PBEsol on rescaled r2SCAN geometries run on Ti [P63/mmc], free-standing 1.16 nm diameter [2-1-10] nanowire, 18 atoms per repeat, in a competing spin state with moments of up to 0.79 μB that sum to 1.44 μB (remark: partly reconstructed from the ideal cut; a lower magnetic state may have been missed) finished: energy per 18-atom cell above the magnetic state with local moments of up to 0.79 μB totaling 1.5 μB = -0.001 eV